Calculated properties

## NiPdFe₂ (P4/mmm)
EAM (force field) results
remark: doubtful: it relaxed to a cell whose proportions differ from the given one's by over 8%
V/N: 12.3 Å^3/atom